DFT results

With r2SCAN+rVV10, we obtain for the reaction Si-O + HF → Si-F + H-O of one molecule with one Si-O bond in amorphous Si40O70 cell representing SiOₓ at x = 1.75 (at one 1.62 Å bond picked as typical, with the attacked Si bonded to 4 O, and the leaving O to 2 Si at an angle of 135° to the bond, at the transition state) (remark: the glass is a bond-switching model; the attacked bond doesn't fully break; a higher saddle may lie on the way) an imaginary frequency ν‡ with the rest of the glass network frozen of 240 1/cm, a distance between the attacked Si and the leaving O of 1.78 Å, a distance from the molecule-derived F to the attacked Si site of 1.96 Å, a r(F_mol···H_transferred) of 1.40 Å and a distance between the leaving O and the transferred H of 1.06 Å.
Calculations on the ligand transfer F* + HCOOH → HCOO* + HF, which hands HCOO to a top Al atom (originally bonded to 5 F) on 5-coordinate surface site on α-AlF3(01-12) (1.92 nm² cell) with ωB97M-V//r2SCAN+rVV10 (remark: not checked against measurements) yield an initial-state adsorption energy E_ads (negative values indicate binding) of -2.10 eV, a ΔE_rxn (separated reactants → separated products) of -1.13 eV, a ΔE from separated reactants to adsorbed products, prior to desorption of -2.04 eV and a product desorption energy of 0.91 eV.